compound	space group	system	method	remark	result
Mo in place of one Si atom 1.4 Å below the Si-terminated MnP-type RhSi(011) surface	-	axes b < a < c	rev-vdW-DF2	this method missed its lab check on pure metals; a whole plane shifted sideways, so it may depend on the slab's size	substitution energy (Mo taken from solid Mo, Si returned to solid Si) 3.09 eV
the aqueous cleavage of the Si-Cl bond of SiH(SiH3)2-Cl (a cluster model of silicon after a halogen's etch) by HF2⁻	-	3 further explicit waters, etchant at 1 mol/L, associative path	ωB97M-V/SMD//B3LYP-D4	this method missed its lab check	Gibbs energy of the reactant complex relative to the separated reactants (25 °C) 17.4 kJ/mol; Gibbs energy of the intermediate relative to the separated reactants (adduct, 25 °C) -9.0 kJ/mol; Gibbs energy of the product complex relative to the separated reactants (25 °C) -27.1 kJ/mol
the gas-phase dissociation SnH3Br → SnH2Br + H	-	-	PBE0-D3(BJ)//ωB97X-D3(BJ)	not checked against measurements	bond dissociation energy at 0 K 3.00 eV
(111)-oriented silicon in which every top surface atom carries one H atom	-	etch step (*Si)GeH2(OH) → *SiH + GeH(OH)(g) (GeH(OH) leaving), simulation cell of 1.15 nm²	transition-state theory on RPBE//r2SCAN+rVV10	r2SCAN+rVV10 missed its lab check on barriers	log10 of the rate constant of crossing the barrier in s⁻¹ (25 °C) -9.8; log10 of the rate constant of crossing the barrier in s⁻¹ (250 °C) 0.0; log10 of the rate constant of crossing the barrier in s⁻¹ (600 °C) 5.2
TS of the addition reaction MoOCl$_3$(g) + CH$_3$OH(g) → Mo(CH$_3$O)(OH)Cl$_3$(g)	-	doublet pathway	ωB97X-D3(BJ)	-	H-O distance (breaking bond) 1.31 Å; H-O Mayer bond order (breaking bond) 0.33; Mo-O distance (forming bond) 2.07 Å; Mo-O Mayer bond order (forming bond) 0.61; H-O distance (forming bond) 1.15 Å; H-O Mayer bond order (forming bond) 0.56
uncovered W(110) vs. NH$_2$/NH-terminated amorphous Si$_3$N$_4$ (4.3 and 4.3 per nm² respectively)	-	initial uptake of MoOF4 after the inhibitor bis(dimethylamino)dimethylsilane (100 Pa; a layer with a one-molecule gap in each cell wherever it stays), precursor supplied at 10 Pa	transition-state theory on r2SCAN+rVV10 (no better than guessing on published processes)	this method missed its lab check on sticking probabilities; first steps on ideal surfaces, not a film's selectivity; one patch of a glass that a learned potential made; the slab has a lower form; this approach missed its lab check on selectivity; uptake on W(110) may be too high	log10 of the uptake rate on W(110) over that on Si3N4 (250 °C) 0.0; log10 of the uptake rate on W(110) over that on Si3N4 (400 °C) 0.0
the gas-phase ion-pair formation e⁻ + AuMe3(PMe3) → AuMe2(PMe3)⁺ + CH3⁻ + e⁻	-	-	r2SCAN-D4//ωB97X-D3(BJ)	not checked against measurements	thermochemical threshold energy at 0 K 8.22 eV
gas-phase dissociative electron attachment e⁻ + GaH2(SMe) → GaH(SMe) + H⁻	-	-	CCSD(T)//ωB97X-D3(BJ)	not checked against measurements	thermochemical threshold energy at 0 K 2.68 eV
interstitial F at the Σ3 (111)[1$\bar{1}$0] symmetric tilt grain boundary in RhAl with the CsCl structure	-	1 solute atom per 0.61 nm²	RPBE	not checked against measurements	segregation energy from an interstitial site in bulk RhAl (negative if bound) (most stable site) -1.98 eV
gas-phase dissociative ionization e⁻ + La(SMe)3 → La(SMe)2 + SMe⁺ + 2 e⁻	-	-	r2SCAN-D4//ωB97X-D3(BJ)	not checked against measurements	thermochemical threshold energy at 0 K 12.81 eV
CH$_2$CCHCCH(ads) → CH$_2$CCHCC(ads) + H(ads) on NiAl(110) with mixed Al/Ni termination	-	-	RPBE//rev-vdW-DF2	-	activation barrier from the adsorbed reactant 1.03 eV; energy of the transition state relative to the gas-phase reactant -0.51 eV
α-quartz SiO2	P3221	N on O's site next to P on Si's site, charge +1, spin 1/2, about C1 symmetry, nucleus: Si with 3 O at 1.60 Å and 1 N at 1.75 Å, 1.75 Å from the atom with the most spin	PBEsol on HSE06 geometries	-	net spin on the atom (in its Voronoi cell) -0.001 electrons